Within r2SCAN+rVV10, Ti-for-W substitution in a suspended 2H Janus WSSe monolayer is found to have a stable defect charge q (EF = midgap) of -1 e.
an adjacent Nb-on-Mo and F-on-S substitution pair in suspended monolayer 2H-MoS2 was studied in rev-vdW-DF2, where its stable defect charge q (EF = midgap) equals 0.00 e.
Si substituting for Se in freestanding pentagonal-structured monolayer PdSe2 was studied in dielectric-dependent range-separated hybrid r2SCAN, where its stable defect charge q (EF = midgap) equals 0.00 e, its largest stable q (signed) equals 0.00 e and its most negative thermodynamically stable charge equals -1 e.
Within r2SCAN+rVV10, Ta_W in free-standing monolayer 2H-WSe2 under 4% biaxial tensile strain is found to have a stable defect charge q (EF = midgap) of -1 e.